gas-phase elimination of an atomic hydrogen anion from Ta(O)H⁻ to leave TaO was studied in ωB97M-V//ωB97X-D3(BJ) (remark: not checked against measurements), where its energy of dissociation at 0 K equals 3.06 eV.

Within ωB97M-V//ωB97X-D3(BJ), the gas-phase dissociation nOctSH⁺ → CH3CH2CH2CH2CH2CH2CH2CH2S + H⁺ (parent molecule: 1-octanethiol) (remark: not checked against measurements) is found to have an energy of dissociation at 0 K of 8.44 eV.

the reaction Zr(O)H2⁺(g, rearranged) → Zr(O)H(g) + H⁺(g) was studied in ωB97M-V//ωB97X-D3(BJ) (remark: not checked against measurements), where its energy of dissociation at 0 K equals 9.14 eV.

Within ωB97M-V//ωB97X-D3(BJ), the gas-phase dissociation RuI2(CO)4⁺ (rearranged) → RuI(CO)4 + I⁺ (remark: not checked against measurements; includes a large, rough spin-orbit shift) is found to have an energy of dissociation at 0 K of 4.46 eV.

the gas-phase dissociation Co(MeCp)(CO)⁺ → Co(MeCp) + CO⁺ was studied in ωB97M-V//ωB97X-D3(BJ) (remark: not checked against measurements; a ground state's spin is unsure), where its energy of dissociation at 0 K equals 8.98 eV.

the SiF2⁻ + SiH3O dissociation channel of gas-phase SiF2(OSiH3)⁻ was studied in ωB97M-V//ωB97X-D3(BJ) (remark: not checked against measurements), where its energy of dissociation at 0 K equals 5.59 eV.

Within ωB97M-V//ωB97X-D3(BJ), the unimolecular decomposition of isolated SI⁺ to S and I⁺ (remark: not checked against measurements) is found to have an energy of dissociation at 0 K of 3.42 eV.

the gas-phase dissociation HfCl3(NH2)⁻ → HfCl3⁻ + NH2 was studied in ωB97M-V//ωB97X-D3(BJ) (remark: not checked against measurements), where its energy of dissociation at 0 K equals 4.00 eV.

the gas-phase dissociation GeCl2(OtBu)⁺ → GeCl(OtBu) + Cl⁺ was studied in ωB97M-V//ωB97X-D3(BJ) (remark: not checked against measurements; the ion is at best metastable), where its energy of dissociation at 0 K equals 7.13 eV.

the gas-phase dissociation SiH(SiH3)2⁺ → Si(SiH3)2⁺ + H was studied in ωB97M-V//ωB97X-D3(BJ) (remark: not checked against measurements), where its energy of dissociation at 0 K equals 3.55 eV.

Within ωB97M-V//ωB97X-D3(BJ), the gas-phase dissociation AlBr3(py)⁻ → AlBr3⁻ + pyridine (py: pyridine) (remark: not checked against measurements) is found to have an energy of dissociation at 0 K of 1.72 eV.

the reaction GaFBr⁺(g) → GaBr(g) + F⁺(g) was studied in ωB97M-V//ωB97X-D3(BJ) (remark: not checked against measurements), where its energy of dissociation at 0 K equals 12.09 eV.

Within ωB97M-V//ωB97X-D3(BJ), the gas-phase dissociation WO2(NMe2)2⁻ → WO(NMe2)2 + O⁻ (remark: not checked against measurements) is found to have an energy of dissociation at 0 K of 6.18 eV.

the gas-phase dissociation Ni(iPr-amd)⁺ → Ni⁺ + iPr-amd (iPr-amd: N,N'-diisopropylacetamidinato) was studied in ωB97M-V//ωB97X-D3(BJ) (remark: not checked against measurements), where its energy of dissociation at 0 K equals 4.52 eV.

Within ωB97M-V//ωB97X-D3(BJ), gas-phase elimination of an atomic iodine anion from VI3⁻ to leave VI2 (remark: not checked against measurements; unsure, as CCSD(T) disagrees) is found to have an energy of dissociation at 0 K of 2.55 eV.

the gas-phase dissociation PH2(NCO)⁻ (in loosely held pieces) → PH2 + NCO⁻ was studied in ωB97M-V//ωB97X-D3(BJ) (remark: not checked against measurements), where its energy of dissociation at 0 K equals 0.33 eV.

the gas-phase dissociation Ni(dmamp)⁺ → Ni + dmamp⁺ (rearranged) (dmamp: 1-dimethylamino-2-methyl-2-propoxo) was studied in ωB97M-V//ωB97X-D3(BJ) (remark: not checked against measurements; the double hybrid and the other functionals disagree), where its energy of dissociation at 0 K equals 2.02 eV.

the gas-phase dissociation SiHMeCl2⁺ → SiHMeCl + Cl⁺ was studied in ωB97M-V//ωB97X-D3(BJ) (remark: not checked against measurements), where its energy of dissociation at 0 K equals 7.34 eV.

the gas-phase dissociation NbFCl3⁻ → NbCl3⁻ + F was studied in ωB97M-V//ωB97X-D3(BJ) (remark: not checked against measurements), where its energy of dissociation at 0 K equals 5.79 eV.

Within ωB97M-V//ωB97X-D3(BJ), the gas-phase dissociation ZrF(NMe2)2⁻ → Zr(NMe2)2⁻ + F (remark: not checked against measurements) is found to have an energy of dissociation at 0 K of 6.84 eV.

Within ωB97M-V//ωB97X-D3(BJ), the gas-phase dissociation Al(iPr)3⁺ → Al(iPr)2⁺ + iPr (remark: not checked against measurements) is found to have an energy of dissociation at 0 K of 1.24 eV.

the gas-phase dissociation Hf(NMe2)3(OiPr)⁺ → Hf(NMe2)2(OiPr)⁺ + NMe2 was studied in ωB97M-V//ωB97X-D3(BJ) (remark: not checked against measurements), where its energy of dissociation at 0 K equals 2.50 eV.

Within ωB97M-V//ωB97X-D3(BJ), gas-phase elimination of an atomic fluorine anion from OsF3⁻ to leave OsF2 (remark: not checked against measurements) is found to have an energy of dissociation at 0 K of 3.09 eV.

Within ωB97M-V//ωB97X-D3(BJ), the breakup of free Sb(SH)2⁺ into the SH⁺ fragment ion and its neutral partner Sb(SH) (remark: not checked against measurements) is found to have an energy of dissociation at 0 K of 5.50 eV.